Relaxed structures from a DFT study of the ligand transfer F* + Hacac → acac* + HF, which hands acac to a top Sn atom (originally bonded to 5 O and 1 F) on fluorinated rutile SnO2(110), with 9.3 F per nm²

They can include metastable forms and reference structures, such as a clean host or a free molecule. Learned potentials proposed many of the starting structures, and made any amorphous part.

A slab (C5F24H8O86Sn48), relaxed in r2SCAN+rVV10 with the first 78 atoms held:
171
Lattice="11.7086 0 0 4.0184 10.9974 0 0 0 32.5" pbc="T T F"
F 2.622 1.834 6.001
F 5.241 3.667 6.001
F 7.865 5.499 6.001
F 10.487 7.33 6.001
F 13.108 9.16 6.001
F 4.019 10.996 6
F 7.162 0.92 6.77
F 9.783 2.751 6.77
F 12.404 4.586 6.769
F 3.317 6.419 6.77
F 5.939 8.251 6.77
F 8.559 10.085 6.769
Sn 11.705 0.003 7.896
Sn 2.618 1.837 7.897
Sn 5.239 3.67 7.898
Sn 7.86 5.502 7.898
Sn 10.481 7.336 7.897
Sn 13.102 9.168 7.897
O 9.626 0.187 8.003
O 4.697 1.655 8.011
O 12.247 2.02 8.004
O 7.318 3.487 8.01
O 3.159 3.853 8.006
O 9.939 5.321 8.011
O 5.781 5.686 8.006
O 12.56 7.154 8.012
O 8.402 7.519 8.005
O 3.473 8.987 8.01
O 11.023 9.352 8.005
O 6.094 10.82 8.011
Sn 5.851 0.004 8.1
Sn 8.472 1.837 8.101
Sn 11.093 3.67 8.098
Sn 13.714 5.503 8.1
Sn 4.627 7.336 8.1
Sn 7.248 9.169 8.099
O 7.161 0.921 9.353
O 9.782 2.755 9.352
O 12.402 4.587 9.352
O 3.316 6.42 9.352
O 5.937 8.254 9.352
O 8.558 10.087 9.352
O 11.704 0.006 9.982
O 2.617 1.838 9.983
O 5.239 3.671 9.983
O 7.86 5.503 9.983
O 10.481 7.336 9.983
O 13.102 9.17 9.983
Sn 1.308 0.92 11.277
Sn 3.929 2.753 11.277
Sn 6.55 4.586 11.278
Sn 9.171 6.419 11.278
Sn 11.792 8.252 11.277
Sn 14.413 10.085 11.277
O 9.217 0.772 11.363
Sn 7.162 0.921 11.416
O 5.106 1.071 11.364
O 11.839 2.604 11.364
Sn 9.783 2.753 11.415
O 7.727 2.903 11.363
O 2.751 4.437 11.364
Sn 12.404 4.586 11.414
O 10.348 4.736 11.364
O 5.373 6.27 11.362
Sn 3.317 6.42 11.415
O 12.969 6.569 11.362
O 7.994 8.103 11.363
Sn 5.938 8.252 11.415
O 3.882 8.402 11.363
O 10.614 9.936 11.362
Sn 8.559 10.085 11.415
O 6.503 10.235 11.362
O 11.706 0.004 12.594
O 2.618 1.837 12.595
O 5.239 3.671 12.595
O 7.86 5.504 12.595
O 10.482 7.336 12.595
O 13.102 9.169 12.594
O 7.161 0.922 13.459
O 9.781 2.754 13.458
O 12.403 4.587 13.456
O 3.318 6.421 13.457
O 5.939 8.254 13.458
O 8.558 10.086 13.459
Sn 11.704 0.004 14.629
Sn 2.618 1.837 14.63
Sn 5.239 3.67 14.63
Sn 7.861 5.504 14.629
Sn 10.481 7.337 14.63
Sn 13.102 9.17 14.63
O 9.649 0.154 14.694
O 4.673 1.688 14.696
O 12.27 1.986 14.695
O 7.295 3.522 14.699
O 3.182 3.82 14.693
O 9.916 5.354 14.695
O 5.805 5.653 14.696
O 12.537 7.187 14.694
O 8.426 7.486 14.695
O 3.45 9.02 14.695
O 11.047 9.319 14.696
O 6.07 10.853 14.699
Sn 5.851 0.005 14.774
Sn 8.472 1.837 14.775
Sn 11.092 3.669 14.769
Sn 13.715 5.504 14.766
Sn 4.629 7.337 14.771
Sn 7.248 9.169 14.775
O 7.162 0.922 16.076
O 9.786 2.753 16.076
O 12.405 4.586 16.069
O 3.317 6.418 16.07
O 5.937 8.251 16.077
O 8.558 10.085 16.076
O 11.7 0.005 16.702
O 2.615 1.841 16.701
O 5.234 3.672 16.7
O 7.862 5.508 16.7
O 10.481 7.336 16.701
O 13.103 9.17 16.701
Sn 1.305 0.918 17.943
Sn 6.552 4.587 17.937
Sn 11.79 8.256 17.947
Sn 3.927 2.754 17.95
Sn 9.171 6.422 17.952
Sn 14.41 10.086 17.952
O 9.24 0.74 18.067
O 5.08 1.105 18.052
O 11.866 2.577 18.071
O 7.708 2.939 18.058
O 2.773 4.406 18.07
Sn 12.401 4.592 18.143
O 10.326 4.771 18.063
O 5.39 6.234 18.067
Sn 3.314 6.423 18.145
O 12.946 6.605 18.053
O 8.016 8.07 18.063
O 3.857 8.434 18.067
O 10.638 9.907 18.059
O 6.477 10.264 18.064
Sn 7.16 0.924 18.158
Sn 9.784 2.754 18.158
Sn 5.938 8.251 18.159
Sn 8.558 10.086 18.157
F 11.704 0.006 19.288
F 2.613 1.832 19.287
F 5.248 3.671 19.285
F 7.858 5.5 19.287
F 10.484 7.336 19.287
F 13.1 9.168 19.288
F 7.148 0.944 20.059
F 9.81 2.764 20.063
F 12.418 4.622 20.055
F 3.291 6.409 20.058
F 5.93 8.221 20.064
F 8.564 10.09 20.058
H 12.488 2.736 21.284
H 2.747 4.305 21.507
H 4.874 5.631 21.45
H 6.414 4.742 21.716
H 0.935 1.031 21.849
C 3.318 3.466 21.884
C 1.192 2.071 22.041
C 5.4 4.915 22.076
C 2.674 2.209 22.178
C 4.677 3.624 22.178
O 3.349 1.241 22.59
O 5.37 2.621 22.623
H 4.694 1.826 22.675
H 12.444 2.35 22.996
H 5.494 5.338 23.081

A slab (C5F24H8O86Sn48, net moment 0.1 μB), relaxed in r2SCAN+rVV10 with the first 78 atoms held:
171
Lattice="11.7086 0 0 4.0184 10.9974 0 0 0 32.5" pbc="T T F"
F 2.622 1.834 6.001
F 5.241 3.667 6.001
F 7.865 5.499 6.001
F 10.487 7.33 6.001
F 13.108 9.16 6.001
F 4.019 10.996 6
F 7.162 0.92 6.77
F 9.783 2.751 6.77
F 12.404 4.586 6.769
F 3.317 6.419 6.77
F 5.939 8.251 6.77
F 8.559 10.085 6.769
Sn 11.705 0.003 7.896
Sn 2.618 1.837 7.897
Sn 5.239 3.67 7.898
Sn 7.86 5.502 7.898
Sn 10.481 7.336 7.897
Sn 13.102 9.168 7.897
O 9.626 0.187 8.003
O 4.697 1.655 8.011
O 12.247 2.02 8.004
O 7.318 3.487 8.01
O 3.159 3.853 8.006
O 9.939 5.321 8.011
O 5.781 5.686 8.006
O 12.56 7.154 8.012
O 8.402 7.519 8.005
O 3.473 8.987 8.01
O 11.023 9.352 8.005
O 6.094 10.82 8.011
Sn 5.851 0.004 8.1
Sn 8.472 1.837 8.101
Sn 11.093 3.67 8.098
Sn 13.714 5.503 8.1
Sn 4.627 7.336 8.1
Sn 7.248 9.169 8.099
O 7.161 0.921 9.353
O 9.782 2.755 9.352
O 12.402 4.587 9.352
O 3.316 6.42 9.352
O 5.937 8.254 9.352
O 8.558 10.087 9.352
O 11.704 0.006 9.982
O 2.617 1.838 9.983
O 5.239 3.671 9.983
O 7.86 5.503 9.983
O 10.481 7.336 9.983
O 13.102 9.17 9.983
Sn 1.308 0.92 11.277
Sn 3.929 2.753 11.277
Sn 6.55 4.586 11.278
Sn 9.171 6.419 11.278
Sn 11.792 8.252 11.277
Sn 14.413 10.085 11.277
O 9.217 0.772 11.363
Sn 7.162 0.921 11.416
O 5.106 1.071 11.364
O 11.839 2.604 11.364
Sn 9.783 2.753 11.415
O 7.727 2.903 11.363
O 2.751 4.437 11.364
Sn 12.404 4.586 11.414
O 10.348 4.736 11.364
O 5.373 6.27 11.362
Sn 3.317 6.42 11.415
O 12.969 6.569 11.362
O 7.994 8.103 11.363
Sn 5.938 8.252 11.415
O 3.882 8.402 11.363
O 10.614 9.936 11.362
Sn 8.559 10.085 11.415
O 6.503 10.235 11.362
O 11.706 0.004 12.594
O 2.618 1.837 12.595
O 5.239 3.671 12.595
O 7.86 5.504 12.595
O 10.482 7.336 12.595
O 13.102 9.169 12.594
O 7.161 0.921 13.461
O 9.781 2.753 13.46
O 12.403 4.585 13.457
O 3.319 6.42 13.458
O 5.939 8.253 13.46
O 8.559 10.086 13.461
Sn 11.704 0.004 14.629
Sn 2.618 1.837 14.628
Sn 5.239 3.67 14.628
Sn 7.861 5.504 14.629
Sn 10.482 7.336 14.63
Sn 13.102 9.169 14.63
O 9.649 0.153 14.698
O 4.673 1.688 14.7
O 12.27 1.986 14.698
O 7.296 3.522 14.702
O 3.183 3.819 14.698
O 9.917 5.354 14.698
O 5.805 5.652 14.7
O 12.538 7.186 14.697
O 8.426 7.486 14.698
O 3.45 9.019 14.698
O 11.047 9.318 14.7
O 6.07 10.852 14.701
Sn 5.851 0.004 14.776
Sn 8.472 1.837 14.776
Sn 11.092 3.669 14.77
Sn 13.715 5.503 14.766
Sn 4.629 7.337 14.771
Sn 7.249 9.169 14.776
O 7.161 0.922 16.08
O 9.786 2.753 16.08
O 12.405 4.585 16.071
O 3.317 6.418 16.071
O 5.937 8.25 16.08
O 8.558 10.086 16.081
O 11.701 0.003 16.703
O 2.616 1.837 16.701
O 5.239 3.67 16.701
O 7.864 5.508 16.702
O 10.482 7.335 16.703
O 13.103 9.169 16.703
Sn 1.306 0.916 17.943
Sn 3.928 2.753 17.943
Sn 6.554 4.587 17.938
Sn 11.79 8.256 17.948
Sn 9.173 6.422 17.952
Sn 14.411 10.085 17.952
O 9.241 0.739 18.073
O 5.081 1.106 18.065
O 11.868 2.575 18.075
O 7.709 2.938 18.069
O 2.774 4.404 18.071
Sn 12.403 4.591 18.143
O 10.327 4.77 18.071
O 5.39 6.232 18.071
Sn 3.314 6.422 18.143
O 12.946 6.603 18.058
O 8.016 8.07 18.071
O 3.857 8.432 18.073
O 10.637 9.906 18.067
O 6.476 10.263 18.073
Sn 7.16 0.922 18.161
Sn 9.785 2.752 18.16
Sn 5.939 8.249 18.16
Sn 8.558 10.086 18.162
F 11.705 0.006 19.292
F 2.615 1.835 19.289
F 5.244 3.672 19.289
F 7.857 5.502 19.291
F 10.485 7.336 19.29
F 13.102 9.165 19.291
F 7.15 0.94 20.065
F 9.82 2.758 20.067
F 12.427 4.615 20.058
F 3.287 6.401 20.059
F 5.924 8.207 20.067
F 8.554 10.094 20.064
H 12.49 2.753 21.279
H 4.892 5.692 21.392
H 2.727 4.389 21.561
H 6.434 4.841 21.771
H 0.954 1.067 21.895
C 3.313 3.543 21.895
C 1.21 2.114 22.049
C 2.691 2.263 22.148
C 4.691 3.697 22.136
C 5.395 4.997 22.06
O 3.396 1.288 22.487
H 4.723 1.873 22.539
O 5.4 2.677 22.495
H 12.479 2.43 23
H 5.404 5.443 23.06

A slab (C5F24H8O86Sn48), relaxed in r2SCAN+rVV10 with the first 78 atoms held:
171
Lattice="11.7086 0 0 4.0184 10.9974 0 0 0 32.5" pbc="T T F"
F 2.622 1.834 6.001
F 5.241 3.667 6.001
F 7.865 5.499 6.001
F 10.487 7.33 6.001
F 13.108 9.16 6.001
F 4.019 10.996 6
F 7.162 0.92 6.77
F 9.783 2.751 6.77
F 12.404 4.586 6.769
F 3.317 6.419 6.77
F 5.939 8.251 6.77
F 8.559 10.085 6.769
Sn 11.705 0.003 7.896
Sn 2.618 1.837 7.897
Sn 5.239 3.67 7.898
Sn 7.86 5.502 7.898
Sn 10.481 7.336 7.897
Sn 13.102 9.168 7.897
O 9.626 0.187 8.003
O 4.697 1.655 8.011
O 12.247 2.02 8.004
O 7.318 3.487 8.01
O 3.159 3.853 8.006
O 9.939 5.321 8.011
O 5.781 5.686 8.006
O 12.56 7.154 8.012
O 8.402 7.519 8.005
O 3.473 8.987 8.01
O 11.023 9.352 8.005
O 6.094 10.82 8.011
Sn 5.851 0.004 8.1
Sn 8.472 1.837 8.101
Sn 11.093 3.67 8.098
Sn 13.714 5.503 8.1
Sn 4.627 7.336 8.1
Sn 7.248 9.169 8.099
O 7.161 0.921 9.353
O 9.782 2.755 9.352
O 12.402 4.587 9.352
O 3.316 6.42 9.352
O 5.937 8.254 9.352
O 8.558 10.087 9.352
O 11.704 0.006 9.982
O 2.617 1.838 9.983
O 5.239 3.671 9.983
O 7.86 5.503 9.983
O 10.481 7.336 9.983
O 13.102 9.17 9.983
Sn 1.308 0.92 11.277
Sn 3.929 2.753 11.277
Sn 6.55 4.586 11.278
Sn 9.171 6.419 11.278
Sn 11.792 8.252 11.277
Sn 14.413 10.085 11.277
O 9.217 0.772 11.363
Sn 7.162 0.921 11.416
O 5.106 1.071 11.364
O 11.839 2.604 11.364
Sn 9.783 2.753 11.415
O 7.727 2.903 11.363
O 2.751 4.437 11.364
Sn 12.404 4.586 11.414
O 10.348 4.736 11.364
O 5.373 6.27 11.362
Sn 3.317 6.42 11.415
O 12.969 6.569 11.362
O 7.994 8.103 11.363
Sn 5.938 8.252 11.415
O 3.882 8.402 11.363
O 10.614 9.936 11.362
Sn 8.559 10.085 11.415
O 6.503 10.235 11.362
O 11.706 0.004 12.594
O 2.618 1.837 12.595
O 5.239 3.671 12.595
O 7.86 5.504 12.595
O 10.482 7.336 12.595
O 13.102 9.169 12.594
O 7.162 0.919 13.458
O 9.784 2.753 13.458
O 12.404 4.587 13.458
O 3.317 6.42 13.459
O 5.938 8.252 13.46
O 8.558 10.083 13.459
Sn 11.707 0.005 14.629
Sn 2.618 1.837 14.631
Sn 5.239 3.669 14.631
Sn 7.86 5.503 14.63
Sn 10.481 7.335 14.629
Sn 13.103 9.169 14.627
O 9.651 0.154 14.697
O 4.674 1.687 14.696
O 12.271 1.987 14.696
O 7.295 3.52 14.695
O 3.183 3.819 14.697
O 9.916 5.353 14.694
O 5.804 5.652 14.698
O 12.537 7.186 14.696
O 8.426 7.484 14.697
O 3.451 9.02 14.697
O 11.047 9.317 14.698
O 6.072 10.853 14.696
Sn 5.849 0.002 14.77
Sn 8.473 1.837 14.769
Sn 11.094 3.67 14.771
Sn 13.715 5.503 14.771
Sn 4.628 7.336 14.773
Sn 7.249 9.168 14.775
O 7.161 0.922 16.069
O 9.783 2.754 16.074
O 12.404 4.587 16.075
O 3.316 6.419 16.075
O 5.937 8.253 16.078
O 8.559 10.086 16.077
O 0.002 0.006 16.702
O 2.618 1.838 16.704
O 5.239 3.668 16.702
O 7.861 5.5 16.702
O 10.481 7.329 16.7
O 13.105 9.167 16.697
Sn 6.549 4.585 17.948
Sn 9.169 6.417 17.95
Sn 11.792 8.251 17.938
Sn 14.416 10.085 17.94
Sn 1.31 0.92 17.954
Sn 3.93 2.752 17.952
O 9.242 0.737 18.055
Sn 7.162 0.919 18.14
O 5.085 1.101 18.067
O 11.862 2.571 18.069
O 7.705 2.934 18.065
O 2.774 4.404 18.069
O 10.324 4.766 18.071
O 5.394 6.235 18.063
O 12.946 6.602 18.067
O 8.017 8.068 18.06
O 3.859 8.434 18.061
O 10.642 9.902 18.054
O 6.483 10.268 18.07
Sn 9.783 2.751 18.153
Sn 12.405 4.585 18.153
Sn 3.318 6.419 18.152
Sn 5.939 8.251 18.159
Sn 8.561 10.082 18.16
F 11.698 0.005 19.291
F 2.619 1.838 19.291
F 5.241 3.669 19.288
F 7.859 5.501 19.287
F 10.484 7.338 19.283
F 13.105 9.167 19.286
F 7.187 0.905 20.048
F 9.776 2.727 20.063
F 12.394 4.598 20.061
F 3.31 6.435 20.06
F 5.931 8.253 20.062
F 8.592 10.07 20.064
H 11.891 6.628 21.34
H 13.445 7.469 21.584
H 8.736 1.588 21.907
C 12.446 7.309 21.984
C 11.708 8.577 22.189
H 13.397 9.896 22.152
O 10.418 8.479 22.328
C 12.327 9.822 22.287
H 10.092 9.452 22.517
C 11.552 10.988 22.637
C 8.233 1.295 22.829
O 10.321 10.887 22.805
H 12.543 6.806 22.952
H 7.516 2.06 23.114
H 9 1.195 23.601

A slab (C5F24H8O86Sn48, net moment 0.3 μB), relaxed in r2SCAN+rVV10 with the first 78 atoms held:
171
Lattice="11.7086 0 0 4.0184 10.9974 0 0 0 32.5" pbc="T T F"
F 2.622 1.834 6.001
F 5.241 3.667 6.001
F 7.865 5.499 6.001
F 10.487 7.33 6.001
F 13.108 9.16 6.001
F 4.019 10.996 6
F 7.162 0.92 6.77
F 9.783 2.751 6.77
F 12.404 4.586 6.769
F 3.317 6.419 6.77
F 5.939 8.251 6.77
F 8.559 10.085 6.769
Sn 11.705 0.003 7.896
Sn 2.618 1.837 7.897
Sn 5.239 3.67 7.898
Sn 7.86 5.502 7.898
Sn 10.481 7.336 7.897
Sn 13.102 9.168 7.897
O 9.626 0.187 8.003
O 4.697 1.655 8.011
O 12.247 2.02 8.004
O 7.318 3.487 8.01
O 3.159 3.853 8.006
O 9.939 5.321 8.011
O 5.781 5.686 8.006
O 12.56 7.154 8.012
O 8.402 7.519 8.005
O 3.473 8.987 8.01
O 11.023 9.352 8.005
O 6.094 10.82 8.011
Sn 5.851 0.004 8.1
Sn 8.472 1.837 8.101
Sn 11.093 3.67 8.098
Sn 13.714 5.503 8.1
Sn 4.627 7.336 8.1
Sn 7.248 9.169 8.099
O 7.161 0.921 9.353
O 9.782 2.755 9.352
O 12.402 4.587 9.352
O 3.316 6.42 9.352
O 5.937 8.254 9.352
O 8.558 10.087 9.352
O 11.704 0.006 9.982
O 2.617 1.838 9.983
O 5.239 3.671 9.983
O 7.86 5.503 9.983
O 10.481 7.336 9.983
O 13.102 9.17 9.983
Sn 1.308 0.92 11.277
Sn 3.929 2.753 11.277
Sn 6.55 4.586 11.278
Sn 9.171 6.419 11.278
Sn 11.792 8.252 11.277
Sn 14.413 10.085 11.277
O 9.217 0.772 11.363
Sn 7.162 0.921 11.416
O 5.106 1.071 11.364
O 11.839 2.604 11.364
Sn 9.783 2.753 11.415
O 7.727 2.903 11.363
O 2.751 4.437 11.364
Sn 12.404 4.586 11.414
O 10.348 4.736 11.364
O 5.373 6.27 11.362
Sn 3.317 6.42 11.415
O 12.969 6.569 11.362
O 7.994 8.103 11.363
Sn 5.938 8.252 11.415
O 3.882 8.402 11.363
O 10.614 9.936 11.362
Sn 8.559 10.085 11.415
O 6.503 10.235 11.362
O 11.706 0.004 12.594
O 2.618 1.837 12.595
O 5.239 3.671 12.595
O 7.86 5.504 12.595
O 10.482 7.336 12.595
O 13.102 9.169 12.594
O 7.162 0.92 13.459
O 9.783 2.755 13.459
O 12.403 4.588 13.46
O 3.316 6.422 13.46
O 5.937 8.253 13.461
O 8.557 10.084 13.46
Sn 11.707 0.006 14.628
Sn 2.618 1.838 14.631
Sn 5.238 3.67 14.63
Sn 7.859 5.503 14.63
Sn 10.48 7.335 14.628
Sn 13.103 9.17 14.625
O 9.65 0.155 14.699
O 4.673 1.688 14.7
O 12.271 1.988 14.698
O 7.294 3.521 14.7
O 3.183 3.82 14.699
O 9.915 5.353 14.699
O 5.803 5.652 14.7
O 12.536 7.187 14.701
O 8.424 7.485 14.699
O 3.45 9.021 14.701
O 11.046 9.318 14.7
O 6.072 10.854 14.7
Sn 5.848 0.003 14.769
Sn 8.474 1.839 14.769
Sn 11.093 3.671 14.773
Sn 13.714 5.504 14.772
Sn 4.627 7.337 14.774
Sn 7.248 9.169 14.776
O 7.16 0.923 16.07
O 9.783 2.754 16.078
O 12.404 4.586 16.08
O 3.316 6.418 16.078
O 5.937 8.253 16.081
O 8.559 10.086 16.08
O 11.711 0.011 16.702
O 2.616 1.842 16.707
O 5.236 3.67 16.706
O 7.857 5.502 16.704
O 10.476 7.331 16.7
O 13.104 9.171 16.697
Sn 11.79 8.253 17.931
Sn 14.416 10.088 17.937
Sn 1.309 0.923 17.955
Sn 3.928 2.755 17.954
Sn 6.547 4.587 17.95
Sn 9.166 6.419 17.951
O 9.24 0.738 18.061
Sn 7.161 0.921 18.137
O 5.084 1.103 18.073
O 11.861 2.574 18.083
O 7.702 2.935 18.071
O 2.772 4.407 18.082
O 10.32 4.767 18.075
O 5.391 6.238 18.075
O 12.944 6.605 18.065
O 8.015 8.07 18.069
O 3.857 8.437 18.062
O 10.641 9.904 18.059
O 6.483 10.271 18.076
Sn 9.781 2.753 18.157
Sn 12.402 4.589 18.157
Sn 3.315 6.422 18.155
Sn 5.937 8.254 18.161
Sn 8.56 10.084 18.161
F 11.699 0.004 19.291
F 2.619 1.84 19.295
F 5.24 3.67 19.294
F 7.858 5.5 19.292
F 10.486 7.34 19.284
F 13.101 9.172 19.286
F 7.186 0.901 20.049
F 9.767 2.723 20.07
F 12.38 4.627 20.067
F 3.291 6.454 20.065
F 5.926 8.262 20.066
F 8.601 10.069 20.068
H 11.977 6.736 21.289
H 13.477 7.666 21.563
C 12.481 7.449 21.942
H 8.596 1.692 21.982
C 11.668 8.672 22.131
O 10.384 8.513 22.215
H 13.287 10.086 22.162
C 12.22 9.951 22.272
H 9.999 9.468 22.401
C 7.353 0.078 22.606
O 10.144 10.902 22.731
C 7.976 1.412 22.836
H 12.588 6.954 22.912
H 7.203 2.159 22.996
H 8.628 1.363 23.713

A slab (C5F23H7O86Sn48), relaxed in r2SCAN+rVV10 with the first 78 atoms held:
169
Lattice="11.7086 0 0 4.0184 10.9974 0 0 0 32.5" pbc="T T F"
F 2.622 1.834 6.001
F 5.241 3.667 6.001
F 7.865 5.499 6.001
F 10.487 7.33 6.001
F 13.108 9.16 6.001
F 4.019 10.996 6
F 7.162 0.92 6.77
F 9.783 2.751 6.77
F 12.404 4.586 6.769
F 3.317 6.419 6.77
F 5.939 8.251 6.77
F 8.559 10.085 6.769
Sn 11.705 0.003 7.896
Sn 2.618 1.837 7.897
Sn 5.239 3.67 7.898
Sn 7.86 5.502 7.898
Sn 10.481 7.336 7.897
Sn 13.102 9.168 7.897
O 9.626 0.187 8.003
O 4.697 1.655 8.011
O 12.247 2.02 8.004
O 7.318 3.487 8.01
O 3.159 3.853 8.006
O 9.939 5.321 8.011
O 5.781 5.686 8.006
O 12.56 7.154 8.012
O 8.402 7.519 8.005
O 3.473 8.987 8.01
O 11.023 9.352 8.005
O 6.094 10.82 8.011
Sn 5.851 0.004 8.1
Sn 8.472 1.837 8.101
Sn 11.093 3.67 8.098
Sn 13.714 5.503 8.1
Sn 4.627 7.336 8.1
Sn 7.248 9.169 8.099
O 7.161 0.921 9.353
O 9.782 2.755 9.352
O 12.402 4.587 9.352
O 3.316 6.42 9.352
O 5.937 8.254 9.352
O 8.558 10.087 9.352
O 11.704 0.006 9.982
O 2.617 1.838 9.983
O 5.239 3.671 9.983
O 7.86 5.503 9.983
O 10.481 7.336 9.983
O 13.102 9.17 9.983
Sn 1.308 0.92 11.277
Sn 3.929 2.753 11.277
Sn 6.55 4.586 11.278
Sn 9.171 6.419 11.278
Sn 11.792 8.252 11.277
Sn 14.413 10.085 11.277
O 9.217 0.772 11.363
Sn 7.162 0.921 11.416
O 5.106 1.071 11.364
O 11.839 2.604 11.364
Sn 9.783 2.753 11.415
O 7.727 2.903 11.363
O 2.751 4.437 11.364
Sn 12.404 4.586 11.414
O 10.348 4.736 11.364
O 5.373 6.27 11.362
Sn 3.317 6.42 11.415
O 12.969 6.569 11.362
O 7.994 8.103 11.363
Sn 5.938 8.252 11.415
O 3.882 8.402 11.363
O 10.614 9.936 11.362
Sn 8.559 10.085 11.415
O 6.503 10.235 11.362
O 11.706 0.004 12.594
O 2.618 1.837 12.595
O 5.239 3.671 12.595
O 7.86 5.504 12.595
O 10.482 7.336 12.595
O 13.102 9.169 12.594
O 7.161 0.924 13.458
O 9.78 2.757 13.458
O 12.4 4.592 13.457
O 3.311 6.426 13.458
O 5.933 8.259 13.458
O 8.555 10.089 13.458
Sn 11.704 0.008 14.628
Sn 2.616 1.839 14.625
Sn 5.241 3.677 14.637
Sn 7.854 5.503 14.639
Sn 10.479 7.338 14.625
Sn 13.1 9.172 14.627
O 9.649 0.156 14.689
O 4.674 1.692 14.705
O 12.27 1.989 14.683
O 7.296 3.52 14.691
O 3.183 3.821 14.697
O 9.911 5.355 14.71
O 5.801 5.658 14.677
O 12.535 7.19 14.702
O 8.423 7.485 14.694
O 3.448 9.024 14.705
O 11.044 9.32 14.686
O 6.07 10.853 14.7
Sn 5.851 0.008 14.768
Sn 8.471 1.839 14.773
Sn 11.091 3.671 14.771
Sn 13.713 5.505 14.774
Sn 4.626 7.339 14.772
Sn 7.247 9.169 14.772
O 7.171 0.904 16.077
O 9.792 2.736 16.077
O 12.399 4.587 16.07
O 3.319 6.42 16.073
O 5.94 8.249 16.075
O 8.57 10.078 16.071
O 11.692 0.029 16.699
O 2.6 1.842 16.692
O 5.249 3.695 16.706
O 7.83 5.508 16.71
O 10.47 7.365 16.693
O 13.084 9.194 16.698
Sn 3.915 2.768 17.916
Sn 9.162 6.432 17.923
Sn 11.789 8.257 17.942
Sn 14.415 10.088 17.935
Sn 1.3 0.931 17.954
O 5.078 1.11 18.021
O 7.707 2.94 18.013
O 2.754 4.416 18.048
Sn 6.547 4.587 18.018
O 10.316 4.776 18.046
O 12.938 6.611 18.04
O 3.859 8.439 18.041
O 9.221 0.732 18.131
O 11.854 2.579 18.074
O 5.392 6.242 18.092
O 8.017 8.093 18.065
O 10.644 9.919 18.142
Sn 8.545 10.101 18.144
O 6.472 10.278 18.052
Sn 7.148 0.938 18.158
Sn 9.778 2.764 18.157
Sn 12.393 4.598 18.152
Sn 3.312 6.423 18.154
Sn 5.935 8.256 18.157
F 11.7 0.002 19.287
F 2.622 1.843 19.275
F 5.16 3.675 19.272
F 7.884 5.562 19.279
F 10.477 7.34 19.278
F 13.132 9.14 19.28
O 6.968 1.338 20.109
F 9.771 2.738 20.065
F 12.377 4.615 20.056
F 3.276 6.454 20.057
F 5.934 8.296 20.061
F 8.563 10.15 20.057
O 7.042 3.814 21.092
H 10.609 9.91 21.072
H 12.371 10.121 21.143
C 7.24 0.919 21.314
C 11.419 10.455 21.56
C 7.28 3.242 22.155
C 7.354 1.824 22.338
H 11.419 10.232 22.624
H 8.379 4.766 23.155
H 7.547 1.447 23.331
C 7.525 4.123 23.368
H 6.655 4.765 23.51
H 7.714 3.541 24.267
